Crystal & Space group & Theory & Average volume per atom [A^3/atom] \\
\hline
GaCu$_{2}$Rh & #123 & BLYP & 13.9 \\